Computed values

ilmenite-type ZnTiO3 (R-3) | DFT-PBEsol | calculated smallest direct gap: 3.052 eV [measured: band gap = 3.1 eV]
triclinic Zr2Br5Cl3 (P1), (010) in-plane biaxial strain of +2.4% | GLLB-SC | calculated smallest direct gap: 4.821 eV
trigonal hafnium disulfide (P-3m1), using the HfSe2 cell parameters | DFT-PBE | calculated smallest direct gap: 1.946 eV
Mo2SSe3 (P3m1) | GFN1-xTB (tight binding) (remark: doubtful: it relaxed to a cell whose proportions differ from the given one's by over 8%) | calculated smallest direct gap: 0.918 eV